DFT results

r2SCAN+rVV10 run on copper (111) surface, bare before adsorption, with 4.6 × 10¹⁴ N atoms/cm² adsorbed, surface unit cell of 0.66 nm² (remark: a rebuilt layer, which a real surface needn't reach) finished: avg. Bader partial charge, added N on 4 Cu = -1.12 e, mean N-Cu bond distance for added N coordinated to 4 Cu = 1.859 Å
HSE06 on r2SCAN+rVV10 geometries run on layered hexagonal GaN alloyed with Mg and Ti (12.5% and 12.5% of the cation sublattice, respectively), flat layers imposed, 0 GPa, Ga36Mg6Ti6N48 quasirandom supercell, single configuration (remark: not checked against measurements) finished: valence-band-edge shift from the wurtzite phase, referenced to the anions = 0.37 eV, CBO with respect to the wurtzite phase (anion-aligned, positive if higher than in wurtzite) = 0.27 eV
rev-vdW-DF2 run on reaction Co(CH3CH(CH2)NC(CH3)NCH(CH3)CH3)(iPr-amd)* → Co(iPr-amd)* + CH3CH(CH2)NC(CH3)NCH(CH3)CH3* on Al/Co-terminated CoAl(110), iPr-amd: N,N'-diisopropylacetamidinate (remark: the program warned about an electronic state) finished: stretched Co-N bond length in the TS geometry (bond breaking) = 2.42 Å, ν_imag of the transition state (magnitude, slab frozen) = 110 cm^-1, Bader charge on the adsorbate in the transition state (net) = -2.24 e, zero-point energy contribution to the forward activation barrier = -0.03 eV
r2SCAN on HSE06 geometries run on wurtzite ZnO in P63mc, vacancy of O, charge +1, spin 1/2, about C3v symmetry, nucleus: O with 4 Zn at 1.94 to 1.99 Å, 1.94 Å from the atom with the most spin, mean of 3 alike (remark: this charge is never the stable one; in a test radical the isotropic part was over 25% off the all-electron value) finished: isotropic part of the ¹⁷O hyperfine tensor = -16.5 MHz, axial component of the ¹⁷O hyperfine tensor, (A∥ − A_iso)/2 = -4.15 MHz
HSE06 on r2SCAN geometries run on amorphous In-Ga-Zn oxide (In:Ga:Zn = 5:1:6), O atom (bonded to 4 Zn; 2.62 Å from the defect) at an O vacancy (charge 0; the missing O was bonded to 1 In, 1 Ga and 2 Zn; nearest metals Ga at 1.7 Å, In at 1.8 Å, Zn at 1.9 Å, Zn at 2.8 Å and Zn at 2.9 Å) (remark: such values missed their lab check; a learned potential made the glass) finished: nuclear quadrupole coupling constant C_Q of ¹⁷O = -2.36 MHz
HSE06 run on YAl3N4 in No. 8, Ta_Y center, ordered alloy finished: most positive thermodynamically stable charge state = 2 e, lowest thermodynamically stable charge state = 0.00 e
r2SCAN run on Zn-atom interstitial in amorphous SiCN:H film material with hydrogen concentration of 39 at.%, q = 0, mean over supercells (remark: not checked against measurements; the glass is a bond-switching model) finished: activation barrier for moving 10 Å from the ground-state site = 2.14 eV
RPBE//r2SCAN+rVV10 run on mixed H/I-terminated Ge(111), made from the one-H-per-top-Ge-atom surface by replacing 0.8 H per nm² with I, reaction H(surface) + HI(g) → I(surface) + H2(g), surface unit cell of 1.25 nm² (remark: r2SCAN+rVV10 missed its lab check on metals) finished: mean ΔE_rxn from zero up to this coverage = -0.80 eV
r2SCAN+rVV10 run on BSG (Si30B8O72, B:Si = 4:15), reaction Si-O + HF → Si-F + H-O of one molecule with one Si-O bond, product structure from scission of a representative 1.61 Å bond in a 148° Si–O–Si bridge, target Si originally bound to 4 O, departing O to 2 Si (remark: the glass is a bond-switching model) finished: distance of the departing oxygen atom from the attacked silicon atom = 2.83 Å, Si···F separation of the attacked centre and the guest molecule's F = 1.58 Å, d(F_molecule–H_transferred) = 3.19 Å, distance between the leaving-group oxygen and the transferring hydrogen = 0.97 Å
PBE0-D3(BJ)//ωB97X-D3(BJ) run on the gas-phase ion-pair formation e⁻ + SnH2(NMe2)2 → SnH2(NMe2)⁺ + NMe2⁻ + e⁻ (remark: not checked against measurements) finished: thermochemical threshold E_th(0 K) = 8.56 eV
transition-state theory on r2SCAN+rVV10 run on a-SiO2 with a surface OH coverage of 4.1 per nm², tricarbonyl(trimethylenemethane)ruthenium adsorbed on a full inhibitor layer of butyltrihydroxysilane (bound by Si(nBu)(OH)3 + H* → SiC4H11O2* + H2O; 2.8 per nm²), less one molecule per cell,, 1.45 nm² surface unit cell, gas-phase pressure of 10 Pa (remark: not checked against measurements; one patch of a glass that a learned potential made; the slab has a lower form; with estimated vibrations) finished: log10 θ_eq of the intact molecule at 250 °C, neglecting reactions = -8.1
RPBE run on pseudomorphic Ir on Rh(111) (remark: the same calculation in r2SCAN+rVV10 missed its lab check on wetting) finished: layer 1 addition energy per atom, relative to the equilibrium bulk metal (negative: wets) = 0.06 eV, layer-resolved formation energy per atom, ML 2, relative to unstrained bulk metal = 0.02 eV, layer-resolved formation energy per atom, ML 3, relative to unstrained bulk metal = 0.00 eV, Δγ for the first monolayer, bulk-metal reference = 0.14 J/m², cohesive energy per atom of the first monolayer on the substrate, including film–substrate bonding, vs. free atoms (positive = bound) = 6.47 eV, energy per atom to bury the first monolayer beneath the top substrate layer = -0.09 eV
r2SCAN + T-matrix and Boltzmann transport run on 3C-SiC, Cr_C center, Q = +1 e, N_unpaired = 3, Cr shifted off the lattice site (quasi-interstitial with adjacent vacancy), free-carrier scattering omitted, N_defect = 1 x 10^20 cm^-3 (remark: this method missed its lab check on dopants that give free carriers; the defect's scattering is probably a little low; leaves out scattering by the defect's spin or reorientation; may not be converged in the phonon mesh) finished: 300 K lattice thermal conductivity with phonon MFPs boundary-limited to 20 nm = 25.6 W/(m·K), 300 K lattice thermal conductivity with phonon MFPs boundary-limited to 100 nm = 48.6 W/(m·K), 300 K lattice thermal conductivity with phonon MFPs boundary-limited to 1000 nm = 75.3 W/(m·K)
ωB97X-D3(BJ) run on gaseous BCl2(NEt2)⁻, doublet, anion of: dichloro(diethylamino)borane (remark: the ion is at best metastable) finished: shortest centre–ligand B–Cl bond distance = 1.879 Å, maximum B–Cl distance (central atom to ligand) = 1.901 Å, R_B–N = 1.477 Å, Cl–B–Cl interatomic angle = 110 deg, smallest Cl–B–N bond angle = 112 deg, largest angle subtended at B by Cl and N = 113 deg
r2SCAN run on wurtzite GaN with Ca on 33.3% of the cation sites and Ta on 16.7% of the cation sites, stress-free, one quasi-random Ga24Ca16Ta8N48 cell (remark: the same calculation in r2SCAN+rVV10 missed its lab check) finished: ε_∞ perpendicular to c = 5.76, ε_∞,∥ = 5.81
RPBE run on AsH3 adsorbed on a bare RuAl(110) slab, molecular adsorbate, areal density 1.00 nm⁻² (remark: at best metastable, as a reacted form is lower in r2SCAN+rVV10) finished: length of the shortest adsorbate-to-surface As-Ru bond = 2.46 Å
DD-PBE0 on r2SCAN geometries run on an extra Al atom in amorphous Ta3N5, charge +3, Fermi level at mid-gap, mean over cells' lowest sites (remark: not checked against measurements; a learned potential made the glass) finished: solution energy relative to a free Al atom = -7.28 eV
HSE06 run on InGaZnO4 in P2/m, interstitial F next to interstitial F, Ga and Zn ordered in rows, charge -1, spin 1/2, about Cs symmetry, nucleus: Zn with 6 O at 2.00 to 2.29 Å, 2.24 Å from the atom with the most spin (remark: this charge is never the stable one; the sign means little, as η is near 1) finished: ⁶⁷Zn quadrupolar coupling constant C_Q = -7.52 MHz, EFG asymmetry (V_xx − V_yy)/V_zz = 0.93
DLPNO-CCSD(T)/CBS//B3LYP-D4 plus ωB97M-V/SMD solvation run on aqueous Ge-H scission on germanium (GeH2(GeH3)-H cluster) with F⁻ as the etching species, extra explicit H2O: 3, etchant: 1 mol/L, pathway: direct, no adduct (remark: this method missed its lab check; ωB97M-V's barriers for Ge and SiGe are far above those from measured etch rates) finished: ΔG‡ at 25 °C (maximum rise in G from the reactants or any prior minimum) = 191.7 kJ mol⁻¹, log10 of the Eyring rate constant per bond (s⁻¹) at 25 °C and 1 M etchant = -20.8
HSE06 run on divacancy formed by removing two adjacent S atoms from the same plane of a free-standing GaS monolayer (remark: such sites, shapes and spins missed their lab check) finished: μ_spin, net, at charge +2 = 0.0 μ_B, μ_spin, net, at charge +1 = 1 μ_B, μ_spin, net, at charge 0 = 0.0 μ_B, μ_spin, net, at charge -1 = 1 μ_B, μ_spin, net, at charge -2 = 0.0 μ_B
r2SCAN ΔSCF run on amorphous InZnO_x (In/Zn = 1/3), Zn atom (neighbours O at 1.97, 2.05, 2.14, 2.17 and 2.17 Å; nearest metal Zn at 2.78 Å), quenched, defect-free, sample ID 1 (remark: not checked against measurements; a learned potential made the glass) finished: zinc 2p core-level binding energy minus its mean value in the film without defects = -0.13 eV
HSE06 run on 3R-MoS2 in R3m, interstitial W (remark: a lower state may be missing; this method missed its lab check on levels) finished: zero-phonon line for electron capture in charge state +2 = 0.73 eV, d_FC (electron capture, initial charge state +2) = 0.06 eV, PL peak position for radiative electron capture by the +2 charge state = 0.67 eV, full width at half maximum of the emission band at 300 K for electron capture at charge +2 = 0.13 eV
DD-PBE0 on HSE06 geometries run on diamond cubic Si, Ir_i center, charge 0, spin 1/2, about Cs symmetry, nucleus: Ir with 6 Si at 2.33 to 2.44 Å, part of the defect, 2.33 Å from the atom with the most spin finished: local spin population from Voronoi analysis = 0.144 electrons
PBEsol ΔSCF on r2SCAN+rVV10 geometries run on OH/H-terminated Si0.5Ge0.5(100) (OH on Si and H on Ge of each dimer, alternating sides along the row), Mo atom (in Cl2HMoO2; bonded to 2 O, H and 2 Cl, and to Ge of the surface) of reacted MoO2Cl2 (split into Cl2MoO (on Ge and H) and O (on Ge and Si)), adsorption density 0.82 nm⁻² (remark: its lab check passed, but had no case like this; one random arrangement of the alloy; its calibration, in a metal, may not carry over; other products may be lower; less sure, as electrons probably drifted into a level that the hole pulls down; less sure for a transition metal in a compound) finished: binding energy E_b of the molybdenum 3d5/2 level with respect to the vacuum level of the surface without adsorbates (calibrated to one measured line) = 234.20 eV
rev-vdW-DF2 run on SiOC(CH3)(CHC(CH3)(O)) adsorbed on Ni/Si-terminated NiSi(010) (axes b < a < c) (remark: some starts fell apart, so it may be short-lived) finished: d(O–Si) in the adsorbate = 1.70 Å
a collision-limit estimate on CCSD(T)//PBE0-D3(BJ) run on gas-phase reaction PH2 → PH + H (remark: not checked against measurements) finished: upper-bound log10 k(p→∞) at 200 °C, with k in s⁻¹ = -19.3, upper-bound log10 k(p→∞) at 300 °C, with k in s⁻¹ = -13.2, upper-bound log10 k(p→∞) at 400 °C, with k in s⁻¹ = -8.9
HSE06 (relaxed in HSE06) + transition-state theory with r2SCAN prefactors run on oxygen vacancy (V_O) in amorphous indium gallium zinc oxide with In:Ga:Zn = 2:1:2, simulation cell of 161 atoms, sample ID 6 (remark: a learned potential made the glass; not checked against measurements; the highest saddle's energy is only estimated; corrected for the glass's own relaxation) finished: base-10 logarithm of the defect diffusivity in cm²/s at 300 °C, Fermi energy at the conduction band edge, with trapping at charge 0 = -16.1, base-10 logarithm of the defect diffusivity in cm²/s at 400 °C, Fermi energy at the conduction band edge, with trapping at charge 0 = -14.0
RPBE//rev-vdW-DF2 run on the reaction H2O2* → OOH* + H* on Ir(111) (remark: not checked against measurements) finished: reaction energy at infinite separation of the adsorbed species = 0.01 eV
ωB97X-D3(BJ) run on gaseous Pt(CO)4⁻, doublet, in loosely held pieces, anion of: tetracarbonylplatinum finished: vibrational zero-point energy = 0.778 eV
vdW-DF2 run on SiPh(OMe)3 adsorbed on Mo(110), with half a layer of O in threefold hollows (2×1), molecular adsorbate, areal density 0.55 nm⁻² (remark: not checked against measurements) finished: adsorption energy, negative when adsorption is favourable = -1.19 eV
LC-ωPBE-D3(BJ)/SMD//B3LYP-D4 run on aqueous cleavage of the Si-N bond of Si(NH2)3-NH2 (a cluster model of silicon nitride) by NH2OH (by its O), 3 extra explicit H2O, [etchant] = 1 M, associative pathway (remark: this method missed its lab check; the change with temperature is unreliable; ωB97M-V's Si-N barriers are far below those from measured etch rates) finished: log10 of the Eyring rate constant per bond (s⁻¹) at 80 °C and 1 M etchant = 2.3
HSE06 + a hydrogenic model with r2SCAN's band mass run on 2H-WS2, F_i center (remark: a lower state may be missing; this method missed its lab check) finished: (−/0) acceptor level above the valence band = 0.09 eV, (−/0) acceptor level below the conduction band = 1.50 eV